Simulation summary

- low-density a-InGaZnO4 model with ρ = 5.24 g·cm⁻³, Ga atom (bonded to 4 O at 1.83 to 1.91 Å), defect-free, melt-quenched sample 1: LAK on r2SCAN geometries (remark: such values missed their lab check; a learned potential made the glass) ⁷¹Ga quadrupole coupling constant (C_Q) -11.3 MHz
- In-Ga-Zn oxide (amorphous, 2:1:1 metal atomic ratio), Ga atom (bonded to 4 O; 2.80 Å from the defect) at an O vacancy holding two H (charge +2; as one H on metal and a hydroxyl; the missing O was bonded to 2 Ga and 1 Zn; nearest metals Ga at 1.8 Å, Ga at 1.9 Å, Zn at 2.1 Å, Ga at 2.5 Å and Ga at 3.7 Å): DFT (r2SCAN) (remark: such values missed their lab check; a learned potential made the glass) ⁷¹Ga quadrupole coupling constant (C_Q) 21.2 MHz, asymmetry η_Q of the quadrupole coupling tensor 0.21